{"formula": "a parallel bilayer of WSi2N4 on MoSi2N4 in AbBcBbA CaAbAaC stacking", "case": "sites lettered from the bottom, anions in capitals, strained to a common lattice", "xc": "rev-vdW-DF2", "remark": "not checked against measurements", "change in electrostatic potential from the bottom vacuum to the top vacuum [mV]": -136.5, "rigid-layer shear mode frequency [cm^-1]": 16.3, "layer-breathing mode (LBM) frequency for rigid layers [cm^-1]": 30.0}
{"formula": "5-layer stack of WSe2 in AbA BcB CbC BcB CaC stacking", "case": "atomic planes listed from the bottom, A/B/C for anions and a/b/c for cations", "xc": "HSE06-D3(BJ) on r2SCAN+rVV10 geometries", "remark": "not checked against measurements", "change in electrostatic potential from the bottom vacuum to the top vacuum [mV]": -89.9, "2D sheet polarization normal to the plane (positive toward the top) [pC/m]": -0.796}
{"formula": "0°-aligned H-MoTe₂ homobilayer with the top layer's anions over the bottom layer's cations (AbA BcB)", "case": "4 GPa pressure applied perpendicular to the layers, first letter is the lowest site, anion sites in capitals", "xc": "rev-vdW-DF2", "remark": "not checked against measurements", "change in electrostatic potential from the bottom vacuum to the top vacuum [mV]": -103.3, "rigid-layer shear mode frequency [cm^-1]": 25.7, "layer-breathing mode (LBM) frequency for rigid layers [cm^-1]": 40.8, "valence-band splitting Δ_v(K) between the two highest bands [meV]": 131, "V_top − V_bottom (mean electrostatic potential at each layer's atoms) [mV]": -97.2}
{"formula": "a 7-layer stack of MoSe2 in AbA BcB CaC AbA BcB CaC AbA stacking", "case": "sites lettered from the bottom, anions in capitals", "xc": "HSE06-D3(BJ) on r2SCAN+rVV10 geometries", "remark": "not checked against measurements", "change in electrostatic potential from the bottom vacuum to the top vacuum [mV]": -288.5, "2D sheet polarization normal to the plane (positive toward the top) [pC/m]": -2.554}
{"formula": "a stack of α-In2Se3 (fourfold side down), α-In2Se3 (fourfold side up) and α-In2Se3 (fourfold side down) (bottom to top) in AbBcA BcAaB AbBcA stacking", "case": "sites lettered from the bottom, anions in capitals", "xc": "HSE06-D3(BJ) on r2SCAN+rVV10 geometries", "remark": "not checked against measurements", "change in electrostatic potential from the bottom vacuum to the top vacuum [mV]": -1398.8, "2D sheet polarization normal to the plane (positive toward the top) [pC/m]": -12.385}
{"formula": "AbC BcA-stacked parallel SnS₂-on-ZrS₂ heterobilayer", "case": "registry given bottom first, anions in caps, strained to a shared lattice constant a", "xc": "optB86b-vdW", "remark": "not checked against measurements", "change in electrostatic potential from the bottom vacuum to the top vacuum [mV]": -65.4, "rigid-layer shear mode frequency [cm^-1]": 14.8, "layer-breathing mode (LBM) frequency for rigid layers [cm^-1]": 35.8}
{"formula": "a 5-layer stack of MoS2 in AbA BcB CbC BcB CaC stacking", "case": "sites lettered from the bottom, anions in capitals", "xc": "HSE06-D3(BJ) on r2SCAN+rVV10 geometries", "remark": "not checked against measurements", "change in electrostatic potential from the bottom vacuum to the top vacuum [mV]": -102.0, "2D sheet polarization normal to the plane (positive toward the top) [pC/m]": -0.903}
{"formula": "H-MoSTe/WSe₂ heterobilayer with AbA BaB stacking (top layer Te-Mo-S from the bottom up)", "case": "registry given bottom first, anions in caps, strained to a shared lattice constant a", "xc": "optB86b-vdW", "remark": "not checked against measurements", "change in electrostatic potential from the bottom vacuum to the top vacuum [mV]": -1381.8, "rigid-layer shear mode frequency [cm^-1]": 18.2, "layer-breathing mode (LBM) frequency for rigid layers [cm^-1]": 28.3}
{"formula": "a bilayer of MoSSe (Se-Mo-S from the bottom) on WSe2 in AbA BaB stacking", "case": "sites lettered from the bottom, anions in capitals, strained to a common lattice", "xc": "optB86b-vdW", "remark": "not checked against measurements", "change in electrostatic potential from the bottom vacuum to the top vacuum [mV]": -779.6, "rigid-layer shear mode frequency [cm^-1]": 18.1, "layer-breathing mode (LBM) frequency for rigid layers [cm^-1]": 30.1}
{"formula": "AbA BaB configuration of single-layer MoSSe atop single-layer MoSe₂ with the S face of the S-Mo-Se sandwich in contact", "case": "registry given bottom first, anions in caps, strained to a shared lattice constant a", "xc": "HSE06-D3(BJ) on r2SCAN+rVV10 geometries", "remark": "not checked against measurements", "change in electrostatic potential from the bottom vacuum to the top vacuum [mV]": 713.4}
{"formula": "monolayer of HfSe₂ stacked on an identically oriented ZrSe₂ monolayer in the AbC AbC arrangement", "case": "registry given bottom first, anions in caps, strained to a shared lattice constant a", "xc": "HSE06-D3(BJ) on r2SCAN+rVV10 geometries", "remark": "not checked against measurements", "change in electrostatic potential from the bottom vacuum to the top vacuum [mV]": 30.9}
{"formula": "vertical heterostructure of WS₂, MoS₂ and WS₂ monolayers stacked AbA CaC AbA from the bottom up", "case": "registry given bottom first, anions in caps, strained to a shared lattice constant a", "xc": "HSE06-D3(BJ) on r2SCAN+rVV10 geometries", "remark": "not checked against measurements", "change in electrostatic potential from the bottom vacuum to the top vacuum [mV]": 0.0, "2D sheet polarization normal to the plane (positive toward the top) [pC/m]": 0.000}
{"formula": "parallel-stacked bilayer WS₂ in AbA BcB registry", "case": "biaxial strain ε = +2%, site order: bottom to top, uppercase = anion", "xc": "optB86b-vdW", "remark": "not checked against measurements", "change in electrostatic potential from the bottom vacuum to the top vacuum [mV]": -64.2, "rigid-layer shear mode frequency [cm^-1]": 17.6, "layer-breathing mode (LBM) frequency for rigid layers [cm^-1]": 29.6, "valence-band splitting Δ_v(K) between the two highest bands [meV]": 72, "V_top − V_bottom (mean electrostatic potential at each layer's atoms) [mV]": -63.7}
{"formula": "a parallel bilayer of HfS2 on H-MoTe2 in AbA CaB stacking", "case": "sites lettered from the bottom, anions in capitals, strained to a common lattice", "xc": "optB86b-vdW", "remark": "not checked against measurements; rough, as the gap is nearly or fully closed", "change in electrostatic potential from the bottom vacuum to the top vacuum [mV]": -293.4, "rigid-layer shear mode frequency [cm^-1]": 9.3, "layer-breathing mode (LBM) frequency for rigid layers [cm^-1]": 26.9}
{"formula": "bilayer of α-In2Se3-type In2S3 (fourfold side down) in AbBcA BcCaB stacking", "case": "atomic planes listed from the bottom, A/B/C for anions and a/b/c for cations", "xc": "r2SCAN+rVV10", "remark": "not checked against measurements; rough, as the gap is nearly or fully closed; a layer's own planes slip at some shifts, so it may keep its form only by symmetry", "change in electrostatic potential from the bottom vacuum to the top vacuum [mV]": -3170.4, "bottom-to-top interlayer electron transfer Δn [×10¹² cm⁻²]": -2.42}
{"formula": "Bernal-stacked bilayer BN in the parallel Ab Bc configuration", "case": "biaxial strain ε = +1%, site order: bottom to top, uppercase = anion", "xc": "HSE06-D3(BJ) on r2SCAN+rVV10 geometries", "remark": "not checked against measurements", "change in electrostatic potential from the bottom vacuum to the top vacuum [mV]": 114.9}
{"formula": "bilayer of WSSe (Se-W-S from the bottom) on MoSSe (S-Mo-Se from the bottom) in AbA CbC stacking", "case": "registry given bottom first, anions in caps, strained to a shared lattice constant a", "xc": "optB86b-vdW", "remark": "not checked against measurements", "change in electrostatic potential from the bottom vacuum to the top vacuum [mV]": 54.7, "rigid-layer shear mode frequency [cm^-1]": 10.2, "layer-breathing mode (LBM) frequency for rigid layers [cm^-1]": 26.9}
{"formula": "AbbA AcB-stacked antiparallel heterobilayer of PtSe₂ on GaSe", "case": "registry given bottom first, anions in caps, strained to a shared lattice constant a", "xc": "rev-vdW-DF2", "remark": "not checked against measurements", "change in electrostatic potential from the bottom vacuum to the top vacuum [mV]": -100.4}
{"formula": "parallel bilayer of CdI2-type ZnCl2 on H-MoTe2 in AbA CaB stacking", "case": "registry given bottom first, anions in caps, strained to a shared lattice constant a", "xc": "optB86b-vdW", "remark": "not checked against measurements", "change in electrostatic potential from the bottom vacuum to the top vacuum [mV]": 147.9, "rigid-layer shear mode frequency [cm^-1]": 12.4, "layer-breathing mode (LBM) frequency for rigid layers [cm^-1]": 29.4}
{"formula": "an antiparallel bilayer of MoSe2 on WSe2 in AbA BaB stacking", "case": "sites lettered from the bottom, anions in capitals, strained to a common lattice", "xc": "rev-vdW-DF2", "remark": "not checked against measurements", "change in electrostatic potential from the bottom vacuum to the top vacuum [mV]": -39.6, "rigid-layer shear mode frequency [cm^-1]": 17.1, "layer-breathing mode (LBM) frequency for rigid layers [cm^-1]": 29.0}
{"formula": "bilayer SnSe₂ (antiparallel, AbC AcB stacking)", "case": "1 GPa pressure applied perpendicular to the layers, first letter is the lowest site, anion sites in capitals", "xc": "rev-vdW-DF2", "remark": "not checked against measurements", "change in electrostatic potential from the bottom vacuum to the top vacuum [mV]": 39.1, "rigid-layer shear mode frequency [cm^-1]": 22.4, "layer-breathing mode (LBM) frequency for rigid layers [cm^-1]": 33.9, "V_top − V_bottom (mean electrostatic potential at each layer's atoms) [mV]": 44.5}
{"formula": "bilayer of GaSe-type In2SSe (S-In-In-Se from the bottom) on InSe in AbbA BccB stacking", "case": "registry given bottom first, anions in caps, strained to a shared lattice constant a", "xc": "optB86b-vdW", "remark": "not checked against measurements", "change in electrostatic potential from the bottom vacuum to the top vacuum [mV]": 167.6, "rigid-layer shear mode frequency [cm^-1]": 14.2, "layer-breathing mode (LBM) frequency for rigid layers [cm^-1]": 24.0}
{"formula": "4-layer stack of InSe in AbbA BccB CaaC AccA stacking", "case": "atomic planes listed from the bottom, A/B/C for anions and a/b/c for cations", "xc": "HSE06-D3(BJ) on r2SCAN+rVV10 geometries", "remark": "not checked against measurements", "change in electrostatic potential from the bottom vacuum to the top vacuum [mV]": 0.8, "2D sheet polarization normal to the plane (positive toward the top) [pC/m]": 0.007}
{"formula": "a bilayer of WSSe (S-W-Se from the bottom) on WSe2 in AbA BcB stacking", "case": "sites lettered from the bottom, anions in capitals, strained to a common lattice", "xc": "rev-vdW-DF2 in Quantum ESPRESSO on VASP's geometries", "remark": "not checked against measurements; a Janus layer's step is sensitive to this code's pseudopotentials", "change in electrostatic potential from the bottom vacuum to the top vacuum [mV]": 496.8}
{"formula": "parallel bilayer of GaSe-type AlTe on InSe in AbbA CaaC stacking", "case": "registry given bottom first, anions in caps, strained to a shared lattice constant a", "xc": "optB86b-vdW", "remark": "not checked against measurements", "change in electrostatic potential from the bottom vacuum to the top vacuum [mV]": 177.3, "rigid-layer shear mode frequency [cm^-1]": 13.3, "layer-breathing mode (LBM) frequency for rigid layers [cm^-1]": 23.9}
{"formula": "AbA BcB-stacked Janus bilayer MoSSe (Se-Mo-S/S-Mo-Se)", "case": "atomic planes listed from the bottom, A/B/C for anions and a/b/c for cations", "xc": "rev-vdW-DF2", "remark": "not checked against measurements", "change in electrostatic potential from the bottom vacuum to the top vacuum [mV]": -75.5, "rigid-layer shear mode frequency [cm^-1]": 20.4, "layer-breathing mode (LBM) frequency for rigid layers [cm^-1]": 33.7, "valence-band splitting Δ_v(K) between the two highest bands [meV]": 78, "V_top − V_bottom (mean electrostatic potential at each layer's atoms) [mV]": -74.0}
{"formula": "parallel bilayer of PtSe2 on SnS2 midway between AbC AbC and AbC BcA stacking", "case": "registry given bottom first, anions in caps, strained to a shared lattice constant a", "xc": "optB86b-vdW", "remark": "not checked against measurements", "change in electrostatic potential from the bottom vacuum to the top vacuum [mV]": 31.0}
{"formula": "antiparallel bilayer of PtS2 on GaS midway between AbbA BaC and AbbA CbA stacking", "case": "registry given bottom first, anions in caps, strained to a shared lattice constant a", "xc": "rev-vdW-DF2", "remark": "not checked against measurements", "change in electrostatic potential from the bottom vacuum to the top vacuum [mV]": -146.0}